Simulation summary

* dissociation of adsorbed CH2N into CH2* and N* on Al-terminated θ-CuAl2(001): r2SCAN+rVV10//rev-vdW-DF2 (remark: the same calculation in rev-vdW-DF2 missed its lab check) activation barrier from the adsorbed reactant 1.22 eV
* amorphous phase of In-Ga-Zn-O with 10:1:1 cation stoichiometry, Zn atom (neighbours O at 1.91, 1.92, 2.01 and 2.04 Å; nearest metal In at 3.06 Å), pristine, quenched model 4: r2SCAN (remark: not checked against measurements; a learned potential made the glass) initial-state Zn 1s binding-energy shift (relative to its element's mean in the defect-free film) 0.00 eV